Calculated properties

Nb₃CN₂ in P-6m2 by DFT-PBEsol → electronic DOS in a window of about ±0.4 eV centered on the Fermi energy 0.388 states/eV per atom
AgAu in P6₃/mmc by DFT-PBE → electronic DOS in a window of about ±0.4 eV centered on the Fermi energy 0.286 states/eV per atom, ω_max(Γ) of the simulation cell 150.4 1/cm
β-cobalt, substitutional manganese, with 3.7% manganese by DFT-PBEsol → electronic DOS in a window of about ±0.4 eV centered on the Fermi energy 1.114 states/eV per atom, spin polarisation near the Fermi level -57.69 %, cell spin magnetic moment 45.55 Bohr magnetons, max. atomic spin moment ms 2.707 Bohr magnetons
orthorhombic nickel monosilicide in Pnma, iron atom occupying a nickel lattice site, with 6.25% iron by DFT-PBE → electronic DOS in a window of about ±0.4 eV centered on the Fermi energy 0.303 states/eV per atom
HfTa₄C₅ (tetratantalum hafnium pentacarbide) in R-3m, nitrogen atom occupying a carbon lattice site (site 1 of 3), with 20% nitrogen by optB86b-vdW → electronic DOS in a window of about ±0.4 eV centered on the Fermi energy 0.285 states/eV per atom
SnCSi₆ in R3m by GFN1-xTB (tight binding) → electronic DOS in a window of about ±0.4 eV centered on the Fermi energy 0.318 states/eV per atom
IrCuAl₄ in I422, silver atom occupying a copper lattice site, site fraction 1/4 by BLYP → electronic DOS in a window of about ±0.4 eV centered on the Fermi energy 0.433 states/eV per atom
AlGa₃N₂P₂ in P3m1, +2.4% biaxial strain in the (0001) plane by DFT-PBEsol → electronic DOS in a window of about ±0.4 eV centered on the Fermi energy 0.071 states/eV per atom
IrPtGeSi in Pmc2₁ by TPSS → electronic DOS in a window of about ±0.4 eV centered on the Fermi energy 0.176 states/eV per atom
Ti₅Al₂C₃ in R-3m by DFT (LDA) → electronic DOS in a window of about ±0.4 eV centered on the Fermi energy 0.351 states/eV per atom
AuMg in R-3m by DFT (LDA) → electronic DOS in a window of about ±0.4 eV centered on the Fermi energy 0.279 states/eV per atom
Ta₃WC₂ in P3m1, niobium atom occupying a tantalum lattice site (site 2 of 3), site fraction 1/12 by DFT-PBEsol → electronic DOS in a window of about ±0.4 eV centered on the Fermi energy 0.322 states/eV per atom
NaSn₂As₂ in R-3m, silicon atom occupying an arsenic lattice site, site fraction 1/14 by DFT-PBE → electronic DOS in a window of about ±0.4 eV centered on the Fermi energy 0.305 states/eV per atom
SrPdPt₄ in P-6m2 by DFT-PBE → electronic DOS in a window of about ±0.4 eV centered on the Fermi energy 0.725 states/eV per atom, mixing enthalpy with respect to P6/mmm SrPt₅ and P6/mmm SrPd₅ -29.80 meV/atom
YRe₂SiC in Cmcm by DFT-PBEsol → electronic DOS in a window of about ±0.4 eV centered on the Fermi energy 0.481 states/eV per atom
Ta2VC3 in I4/mmm, Sc substituting for Ta, 10% Sc by DFT-PBEsol → electronic DOS in a window of about ±0.4 eV centered on the Fermi energy 0.403 states/eV per atom
Ag6ZnSn in Pmm2, neutral Ag-on-Sn antisite, 32-atom cell by SCAN → electronic DOS in a window of about ±0.4 eV centered on the Fermi energy 0.280 states/eV per atom
GaAlNP in Pmm2, zinc atom occupying a gallium lattice site, site fraction 1/8 by DFT-PBE → electronic DOS in a window of about ±0.4 eV centered on the Fermi energy 0.127 states/eV per atom
Mg3SnSe4 in Pm-3m by WC → electronic DOS in a window of about ±0.4 eV centered on the Fermi energy 0.071 states/eV per atom, isotropic shear modulus μ (Hill approximation) 37.17 GPa, polycrystalline Young's modulus (Hill) 92.87 GPa, ω_max(Γ) of the simulation cell 176.5 1/cm, Poisson's ratio (Hill) 0.249, vL (polycrystal) 4.896 km/s
YSe (yttrium monoselenide) in Immm by AM05 → electronic DOS in a window of about ±0.4 eV centered on the Fermi energy 0.476 states/eV per atom
Mo2Ta2S7Se in P3m1, Br substituting for S (site 7 of 7), 1 in 21 by DFT-r2SCAN (remark: doubtful) → electronic DOS in a window of about ±0.4 eV centered on the Fermi energy 0.291 states/eV per atom
W3Ge2Si4 in Fmm2, neutral Si vacancy (next to 2 Ge, 3 Si and 5 W), 27-atom cell by DFT-PBEsol → electronic DOS in a window of about ±0.4 eV centered on the Fermi energy 0.340 states/eV per atom
NbTa₃Si₄ in Pmm2 by DFT-PBE → electronic DOS in a window of about ±0.4 eV centered on the Fermi energy 0.415 states/eV per atom
Re2WMoTe8 in Pm by PBE+D3(BJ) → electronic DOS in a window of about ±0.4 eV centered on the Fermi energy 0.406 states/eV per atom